Simulation summary

PbGeO$_4$ (I4$_1$/a), (001) surface / r²SCAN / VBM depth below vacuum: 8.15 eV
BeThN$_2$ (R-3m), (01-12) surface / r2SCAN+rVV10 / VBM depth below vacuum: 4.07 eV
SbSiSe3 (P21/c), (001) surface / r2SCAN+rVV10 / VBM depth below vacuum: 5.61 eV
orthorhombic perovskite BiInO$_3$ (Pna2$_1$), (110) surface / r²SCAN / VBM depth below vacuum: 5.64 eV
Y$_2$SnS$_5$ (Imm2), (010) surface / r²SCAN / VBM depth below vacuum: 6.92 eV
Ga3AlAs4 (I-42m), (102) surface / r²SCAN / VBM depth below vacuum: 5.29 eV
Cu$_2$ZnSnTe$_2$Se$_2$ (C2), (100) surface / r2SCAN+rVV10 / VBM depth below vacuum: 4.85 eV
Ge$_3$Si (I-42d), (100) surface / r²SCAN / VBM depth below vacuum: 5.01 eV